{"formula": "homogeneous gas-phase protolytic reaction between WCl6 and HCOOH producing W(HCOO)Cl5 and HCl", "xc": "ωB97X-D3(BJ)", "reaction entropy at 298 K and 1 bar [J/(mol K)]": 8.4}
{"formula": "gas-phase insertion Pt(MeCp)(CH3)3 + SiF2 → Pt(SiF2CH3)(MeCp)(CH3)2", "xc": "ωB97X-D3(BJ)", "reaction entropy at 298 K and 1 bar [J/(mol K)]": -177.8, "zero-point contribution to the reaction enthalpy [kJ/mol]": 7.8}
{"formula": "homogeneous gas reaction in which Ga(C2H5)3 and Ga(CH3)3 swap ligands to yield Ga(C2H5)2(CH3) and Ga(C2H5)(CH3)2", "xc": "ωB97X-D3(BJ)", "reaction entropy at 298 K and 1 bar [J/(mol K)]": 22.7, "zero-point contribution to the reaction enthalpy [kJ/mol]": 0.1}
{"formula": "the gas-phase oxidative addition NbCp(CO)3 + HI → NbHCpI(CO)3", "xc": "ωB97X-D3(BJ)", "reaction entropy at 298 K and 1 bar [J/(mol K)]": -154.6, "zero-point contribution to the reaction enthalpy [kJ/mol]": 9.0}